r2SCAN meta-GGA run on Zr6PtGa (Pm-3) (remark: the magnetic order is undecided) finished: net moment = 0.06 μB/atom
r2SCAN+rVV10 run on K2TiO3 (Pnma) finished: net moment = 0.00 μB/atom
r2SCAN+U+rVV10 run on GaMoO3 (P21/m) finished: net moment = 0.00 μB/atom
r2SCAN meta-GGA run on Sc8Sb4S3 (C2/m) finished: net moment = 0.00 μB/atom
r2SCAN meta-GGA run on double perovskite Ba2HoTaO6 (remark: 4f moments left out) finished: net moment = 0.00 μB/atom
r2SCAN meta-GGA run on Ba2MnRuO6 (R-3m) (remark: the magnetic order is undecided) finished: net moment = 0.10 μB/atom
r2SCAN meta-GGA run on Ta2Nb5Ir (I4/mmm) finished: net moment = 0.00 μB/atom
r2SCAN+rVV10 run on Ag3GeTe4 (Pm-3m) finished: net moment = 0.00 μB/atom
r2SCAN meta-GGA run on Ba3Al2Ge3 (Pnma) finished: net moment = 0.00 μB/atom
r2SCAN meta-GGA run on Mg4Hg3Ga (P4/mmm) finished: net moment = 0.00 μB/atom
r2SCAN meta-GGA run on BaAl2Si2 (I4/mmm) finished: net moment = 0.00 μB/atom
r2SCAN+rVV10 run on Cs2Pd3Se4 (Fmmm) finished: net moment = 0.00 μB/atom